Simulation summary

Compound  Symmetry  Method  Remark  Result
Zn2SnGeP4  I-4  derived from AMSET without the carriers' screening of phonons (r²SCAN's bands fitted to HSE06's, with spin-orbit coupling), and from the phonons' Boltzmann equation (r²SCAN)  -  ZT_max (p-type, T = 600 K, κ<sub>ph</sub> scaled from 300 K) 0.192
BeCr2O4  Pnma  Boltzmann equation in r²SCAN+U  without scattering by spins  κ<sub>lat</sub> anisotropy ratio (max/min) at 300 K from BTE calculations using r2SCAN with a Hubbard U correction 1.31; lattice thermal conductivity κ<sub>l</sub> along the lowest-conductivity direction, calculated with r²SCAN+U at 300 K 40.6 W/m-K; Tr(κ<sub>ph</sub>)/3 at 300 K from the phonon Boltzmann equation at the r2SCAN+U level 47.72 W/m-K